## Ta2PdRu5Si4 (I4/mmm, no. 139)
DFT (r2SCAN) results
remark: doubtful
alloy formation enthalpy from the P4/mmm parent compounds TaRu3Si2 and TaPd3Si2: -1.779 meV/atom